Computed values

Pm-3m Sc3InN(100) on Pca21 PtGeSe(010) / r²SCAN+rVV10 (remark: this method failed a lab check: work of separation) / work of separation: 2.52 J/m²
CF/HfSe<sub>3</sub> van der Waals heterostructure / r²SCAN+rVV10 / binding energy: 13.9 meV/Å² / spacing: 3.15 Å
F-43m ScPdSb(100) on I-43m Ca4Al6O13(100) / r²SCAN+rVV10 with HSE06 band edges / valence offset (film less substrate): 4.10 eV / conduction offset (film less substrate): -1.09 eV
Pm-3m LuMg(110) on P213 RuSi(110) / r²SCAN+rVV10 with HSE06 band edges (remark: this method failed a lab check: a barrier's change between two metals on one substrate) / electron barrier: 0.452 eV / hole barrier: 0.244 eV